Calculated properties

optB88-vdW run on Ca₂MnO₇V in Cm, neutral missing O atom (Va_O) (site 3 of 5), 33-atom cell finished: cell spin magnetic moment = 8 μB, largest atomic spin magnetic moment = 2.555 μB
r2SCAN+D3(BJ)-ATM run on palmierite-type Ba₃Nb₂O₈, Si on the O site (SiO) (2-fold site), 1 in 32 finished: cell spin magnetic moment = 2 μB, largest atomic spin magnetic moment = 0.654 μB
rMS-RPBEl run on Cl₆InNa₃ in R-3, Te on the Cl site (TeCl), 1 in 18 finished: cell spin magnetic moment = 1.002 μB, largest atomic spin magnetic moment = 0.470 μB
r2SCAN+D3(BJ) run on Hf2Zr2S5Se3 in P3m1, As substituting for S (site 5 of 5), 1 in 15 finished: cell spin magnetic moment = 1 μB, largest atomic spin magnetic moment = 0.392 μB
DFT-PBEsol run on chalcopyrite silver aluminum selenide in I-42d, Co on the Al site (CoAl), 6.25% Co (remark: doubtful: the moment doesn't fit the electron count, so bands are partly filled on this k-mesh) finished: cell spin magnetic moment = 3.848 μB, largest atomic spin magnetic moment = 2.230 μB
r2SCAN+rVV10 run on ZrRuI6 in P31m, neutral Zr-on-I antisite (site 2 of 2), 24-atom cell (remark: doubtful) finished: cell spin magnetic moment = 1 μB, largest atomic spin magnetic moment = 0.752 μB
DFT-PBEsol run on O₄Sc₂Zn spinel, Cu on the Zn site (CuZn), 1 in 4 finished: cell spin magnetic moment = 1 μB, largest atomic spin magnetic moment = 0.608 μB
r2SCAN+rVV10 run on AgF₁₁FeZr₂ in C2/m, Sb on the Zr site (SbZr), 1 in 4 finished: cell spin magnetic moment = 9 μB, largest atomic spin magnetic moment = 3.926 μB
TASK run on Al₃As₂B₂P₃ in R3m, neutral missing Al atom (VAl) (next to 4 P), 70-atom cell (remark: doubtful: the moment doesn't fit the electron count, so bands are partly filled on this k-mesh) finished: cell spin magnetic moment = 0.542 μB, largest atomic spin magnetic moment = 0.068 μB
DFT-PBEsol run on CaMg₆O₈Zn in P4/mmm, neutral missing Mg atom (VMg) (site 3 of 3), 32-atom cell (remark: doubtful: the moment doesn't fit the electron count, so bands are partly filled on this k-mesh) finished: cell spin magnetic moment = 1.778 μB, largest atomic spin magnetic moment = 0.160 μB
DFT (r2SCAN) run on GaAl5As2Sb4 in P3m1, Zn substituting for Ga, 1 in 4 (remark: doubtful: the moment doesn't fit the electron count, so bands are partly filled on this k-mesh) finished: cell spin magnetic moment = 0.556 μB, largest atomic spin magnetic moment = 0.051 μB
hybrid DFT (HSE06) run on FeCo2PdN in P2/m, As substituting for N, 1 in 6 finished: cell spin magnetic moment = 42.33 μB, largest atomic spin magnetic moment = 3.238 μB
DFT-PBEsol run on MnO₂Rb in P-1, neutral missing Rb atom (VRb) (7-fold site), 24-atom cell (remark: not the ground state) finished: cell spin magnetic moment = 23 μB, largest atomic spin magnetic moment = 3.205 μB
DFT-PBEsol run on zinc blende titanium carbide in F-43m, neutral interstitial Cu atom (Cuᵢ), 54-atom cell (remark: doubtful: two programs disagree under PBEsol) finished: cell spin magnetic moment = 0.001 μB
r2SCAN+D3(BJ) run on CoIN₂O₂ in Pnma, C on the N site (CN) (site 1 of 2), 1 in 16 finished: cell spin magnetic moment = 1 μB, largest atomic spin magnetic moment = 1.269 μB
rVV10 run on ZrS3 in P21/m, Y substituting for Zr, 1 in 8 (remark: doubtful: the moment doesn't fit the electron count, so bands are partly filled on this k-mesh) finished: cell spin magnetic moment = 0.823 μB, largest atomic spin magnetic moment = 0.066 μB
DFT (r2SCAN) run on BaTlAs in P3m1, Cd substituting for Tl, 1 in 9 finished: cell spin magnetic moment = 1 μB, largest atomic spin magnetic moment = 0.149 μB
DFT (LDA) run on PuSi2 in P6/mmm, neutral Si vacancy, 36-atom cell (remark: not the ground state; doubtful) finished: cell spin magnetic moment = 63.19 μB
r2SCAN+rVV10 run on glaserite-type K₃Mo₂NaO₈ in P-3m1, neutral interstitial F atom (Fᵢ), 42-atom cell finished: cell spin magnetic moment = 1 μB, largest atomic spin magnetic moment = 0.423 μB
BLYP run on ScInS3, neutral Sc vacancy in a sheet, 20-atom cell finished: cell spin magnetic moment = 1 μB
rVV10 run on Al2S2ClBr in Cm, N substituting for S (site 2 of 2), 1 in 12 finished: cell spin magnetic moment = 0.993 μB, largest atomic spin magnetic moment = 0.482 μB
DFT (LDA) run on NO₃Sc₃ in P2₁/m, Si on the N site (SiN), 1 in 4 (remark: doubtful: the moment doesn't fit the electron count, so bands are partly filled on this k-mesh) finished: cell spin magnetic moment = 0.878 μB, largest atomic spin magnetic moment = 0.295 μB
GAM run on CoCuSnTi in F-43m, As on the Sn site (AsSn), 1 in 8 (remark: doubtful) finished: cell spin magnetic moment = 1 μB
MS1 run on AlCsF₄H₄O₂ in C2/c, neutral native Al interstitial (Alᵢ), 24-atom cell finished: cell spin magnetic moment = 1 μB
DFT-PBEsol run on Cr₃FeMn₂O₈ in R-3m, neutral missing Cr atom (VCr), 28-atom cell finished: cell spin magnetic moment = 2.005 μB, largest atomic spin magnetic moment = 3.750 μB
DFT (r2SCAN) run on In7AlAs3Sb5 in P3m1, neutral Sb interstitial, 48-atom cell (remark: doubtful) finished: cell spin magnetic moment = 0.471 μB, largest atomic spin magnetic moment = 0.091 μB
DFT-PBEsol run on Al₃Fe₄V in P4/mmm, neutral missing Fe atom (Va_Fe) (8-fold site), 32-atom cell (remark: doubtful) finished: cell spin magnetic moment = 4.266 μB
HSE03 run on F₅LiTl₄ in I4/m, O on the F site (OF) (2-fold site), 1 in 15 (remark: doubtful) finished: cell spin magnetic moment = 1 μB, largest atomic spin magnetic moment = 0.459 μB
Hartree-Fock run on Al₂O₇Rb₂Sb₂ in P-3m1, N on the O site (NO) (5-fold site), 1 in 14 finished: cell spin magnetic moment = 1 μB, largest atomic spin magnetic moment = 0.653 μB
DFT-PBEsol run on Y3MnAlPS6 in P1, close pair (remark: not the ground state) finished: cell spin magnetic moment = 4 μB, largest atomic spin magnetic moment = 1.900 μB
DFT (LDA) run on AlAs₃In₄P₂ in Cm, neutral missing In atom (VIn) (site 1 of 4), 30-atom cell finished: cell spin magnetic moment = 1.077 μB, largest atomic spin magnetic moment = 0.134 μB
r2SCAN+D3(BJ) run on gallium(II) sulfide (GaS) in R-3m, Zr on the Ga site (ZrGa), 1 in 14 finished: cell spin magnetic moment = 1 μB, largest atomic spin magnetic moment = 0.454 μB